La2NiS4 [Fmmm] by GGA-PBEsol -> formation enthalpy -1.68 eV atom⁻¹
W₃Ti₂Si₂C₇ [R3m, No. 160], +1% [0001] uniaxial strain by GGA-PBEsol -> mean atomic volume 12.1 A^3/atom
C₁₃H₁₀N₄Se₅ [C2, No. 5] by r²SCAN+D3(BJ) (remark: doubtful: the cells may differ in a second way, such as a distortion that only some of them made, so their differences needn't come from the stated change) -> calculated band-gap energy 0.86 eV
La₂FeRhO₆ [R3̄, No. 148] by GGA-PBEsol -> mean atomic volume 12.0 A^3/atom
W₅MoN₆ [P3m1, No. 156], +1% (0001) biaxial strain by r²SCAN -> electronic density of states near the Fermi level (within about 0.4 eV) 0.662 states/eV per atom, strain energy E_s 3.153 meV per atom, average of the two in-plane principal stresses (tension taken as positive) 4.255 GPa
SnO2 [P21/c] by HSE06 -> electron band mass 0.26 m_0; vs measured: SnO2 (P42/mnm): electron mass = 0.3 m_e (density-of-states)
orthorhombic CaF₂ by GGA-PBEsol -> electron band mass 0.54 m_0
W₃Co₃Pt₂ [Pmm2, No. 25] by HSE06 -> calculated band-gap energy 0.00 eV
AlAu3O6 [C2/m], -0.5% uniaxial strain along [010] by HSE06 -> calculated band-gap energy 2.40 eV
VFeCo₆ [P6̄m2, No. 187] by r²SCAN (remark: doubtful: the run may have ended in a false, metastable or unconverged electronic or spin state) -> lowest optical phonon frequency at Γ (imaginary shown as negative) -406.3 cm^-1
C₂N₂ [Pbca, No. 61], +1% (001) biaxial strain by rev-vdW-DF2 -> mean atomic volume 16.5 A^3/atom
Zr₃CrSe₆ [R3̄, No. 148] by N12 -> mean atomic volume 20.5 A^3/atom
Ta2O5 [Pmmn], +1% uniaxial strain along [100] by GGA-PBEsol -> strain energy E_s 1.010 meV per atom, uniaxial stress σ (positive in tension) 2.615 GPa
SrPd₂GaAl [I4̄m2, No. 119] by r²SCAN -> a-axis lattice constant 4.254 Å, lattice parameter c 11.16 Å, mass per unit volume 6.533 g/cm³, average nearest-neighbor distance 2.692 Å
Ba₂SrFeO₆ [I4/m, No. 87] by HSE06 -> largest local spin magnetic moment μ_spin 2.690 μ_B
InGa₄P₂Sb₃ [Imm2, No. 44] by revTPSS -> electronic density of states near the Fermi level (within about 0.2 eV) 0.022 states/eV per atom
YGaH₆ [Fm3̄m, No. 225] by GGA-PBEsol -> isotropic shear modulus μ (Hill approximation) 18.74 GPa, modulus of elasticity (Hill average) 49.42 GPa, c11 108.2 GPa, c12 13.94 GPa, c44 8.95 GPa
NaZnBiSb [I4/mmm, No. 139] by r²SCAN -> formation enthalpy -0.19 eV atom⁻¹
PdAu₃Ga₆ [P3m1, No. 156], pressurized to 12 GPa by r²SCAN -> electronic density of states near the Fermi level (within about 0.2 eV) 0.264 states/eV per atom
YTaPb [P4/nmm], on the lattice of YTaGe by HISS -> electronic density of states near the Fermi level (within about 0.2 eV) 0.633 states/eV per atom
ScSiSe₃ [R3̄, No. 148] by rev-vdW-DF2 (remark: doubtful) -> orientationally averaged effective hole mass (harmonic average) 2.448 m_0
C₄Cl₃CoO₄Si [R3, No. 146] by TASK -> calculated minimum direct band gap 4.550 eV
NaH₃NBr [P2₁, No. 4] by MACE-MPA-0+D3(BJ) (machine-learned potential) -> B_0 18 GPa
Zr3Bi2Sb [Cmcm], -4.5% uniaxial strain along [010] by HSE06 -> electronic density of states near the Fermi level (within about 0.4 eV) 0.486 states/eV per atom, strain energy E_s 31.07 meV per atom, uniaxial stress σ (positive in tension) -9.572 GPa
Sc₃AlO [Pm3̄m, No. 221], (111)-plane biaxial strain: +3%, cell clamped out of plane by GGA-PBEsol -> calculated band-gap energy 0.00 eV
ε-Cu₃Sn [Pmmn, No. 59], shear strain of +4.5% between the [010] and [100] directions by PET-OMat-S (machine-learned potential) -> strain energy E_s 4.866 meV per atom, shearing stress 2.455 GPa
MnCu₂Sn [I4/mmm, No. 139] by r²SCAN (remark: not the ground state) -> electronic density of states near the Fermi level (within about 0.4 eV) 0.372 states/eV per atom, largest local spin magnetic moment μ_spin 3.685 μ_B; vs measured: MnCu2Sn (Heusler, Fm-3m): ordered moment = 4.1 μB (for Mn)
Zr₄FeNiBi₂ [Pm, No. 6] by MACE-MPA-0 (machine-learned potential) (remark: without LO-TO splitting) -> ω_max(Γ) 174 cm^-1
CrPt₃ [P6₃/mmc, No. 194], parallel spins by OFR2 -> net magnetic moment μ 0.66 Bohr magnetons per atom; vs measured: CrPt3 (Cu3Au type, Pm-3m): saturation moment per atom = 0.545 μB (0 K, ordered state)
Sn₄HfZr₃S₁₂ [Pm, No. 6] by GGA-PBEsol -> calculated band-gap energy 0.74 eV
Au₆Sn₅ [C2/c, No. 15], +1.5% (001) biaxial strain by MS-B86bl -> electronic density of states near the Fermi level (within about 0.4 eV) 0.382 states/eV per atom
Li₄MnVAs₃O₁₂ [P1, No. 1] by r²SCAN -> formation enthalpy -1.91 eV atom⁻¹